rhombohedral LaAlO3 [R-3c], +3% shear strain between [0001] and [11-20] by vdW-DF2 -> hole mass (harmonic mean over directions) 1.484 m_e
Cd2Zn8Se3STe6 [Pm] by r²SCAN -> hole mass (harmonic mean over directions) 0.303 m_e
C4H4N8 [P21/c], at 6 GPa by r2SCAN+D4 (remark: doubtful) -> hole mass (harmonic mean over directions) 2.059 m_e
Al4BAs5 [I-4m2], fixed Al4BP5 cell by GGA-PBEsol -> hole mass (harmonic mean over directions) 0.267 m_e
delafossite LaCuO2 [R-3m], +1.6% biaxial strain in the (10-10) plane, other dimensions held by r²SCAN (remark: doubtful) -> hole mass (harmonic mean over directions) 2.112 m_e
C12H4F4Cl2Se2 [P-1] by LDA (remark: doubtful) -> hole mass (harmonic mean over directions) 1.056 m_e
C6Cl4O2 [P21/c], +1.5% (001) biaxial strain by rVV10 (remark: doubtful) -> hole mass (harmonic mean over directions) 2.421 m_e
K2TaNbO6 [Cm], -1% [001] uniaxial strain by GGA-PBEsol (remark: doubtful: two programs disagree under PBEsol) -> hole mass (harmonic mean over directions) 1.541 m_e, uniaxial stress, positive in tension -2.629 GPa